formula  space group  system  functional  remark  result
A-type Nd₂O₃  -  -  r2SCAN  -  maximum directional lattice thermal conductivity at 300 K from the Boltzmann transport equation with r2SCAN 5.47 W/m-K
defect chalcopyrite HgIn₂Te₄  -  wavelength: 670, thickness: 2500, diameter: 30, bias: 5, gap: HSE06, bands: semilocal, electron mobility: 350, hole mobility: 50, permittivity: 12.3, shift: 0.4  a photodiode's simulation (drift-diffusion from r²SCAN+rVV10 and HSE06, with an input set by hand)  with an input set by hand  photodiode cut-off frequency 9.58 GHz; quantum efficiency at a wavelength of 670 nm 100 %; bandwidth-efficiency product (BEP) 9.57 GHz; saturation photocurrent density 975.9 A/cm²
LaCuO3  R-3c  -  r²SCAN+rVV10  -  net magnetic moment μ 0.0 μB/atom
NiAsO3  P-31m  -  r²SCAN+U  -  incompressibility 103 GPa
Ca3 Rh4 Sn4  I4̄3m, no. 217  -  r2SCAN  -  density ρ 6.57 g/cc; ΔE vs. competing phases 19 meV/atom; cohesive energy 4.42 eV atom⁻¹; DOS at EF 0.41 per eV per atom
(001)-oriented C1 Ce1 Mo2 Si2 surface  P4/mmm, no. 123  -  r2SCAN  -  WF 2.5 eV
Ag2ZnSnS4  I-42m  -  derived from AMSET without the carriers' screening of phonons (r²SCAN's bands fitted to HSE06's, with spin-orbit coupling), and from the phonons' Boltzmann equation (r²SCAN+rVV10)  -  maximum n-type thermoelectric figure of merit at 300 K using the computed κL 0.082
Eu1 F1 Mn1 Sb1  P4/nmm, no. 129  -  r2SCAN  -  formation enthalpy -2.0 eV atom⁻¹
Li2SnSiS4  I-42m  -  r2SCAN  -  average volume per atom 20 Å³ per atom
N2 Si1 Y3  P6₃/mmc, no. 194  -  r2SCAN  -  density ρ 5.11 g/cc; ΔE vs. competing phases 158 meV/atom; cohesive energy 5.88 eV atom⁻¹; DOS at EF 0.17 per eV per atom
Ba2InNbO6  Fm-3m  -  HSE06  -  lattice thermal conductivity along the a axis at 300 K from the Boltzmann transport equation with HSE06 4.92 W/m-K; phononic thermal conductivity κph parallel to the crystallographic b axis at 300 K from the BTE at the HSE06 level 4.92 W/m-K; c-axis lattice thermal conductivity at 300 K from the Boltzmann transport equation with HSE06 4.92 W/m-K; phonon mean free path at 50% cumulative lattice thermal conductivity at 300 K (BTE, HSE06) 7.1 nm; isotropic average of κl at 300 K in the absence of isotopic disorder (HSE06 Boltzmann transport calculation) 4.93 W/m-K; 4ph share of the total scattering rate of heat-carrying phonons at 300 K (HSE06 phonon BTE) 16.3 %
Y2AuSe  R-3m  -  r2SCAN  -  formation enthalpy -1.5 eV atom⁻¹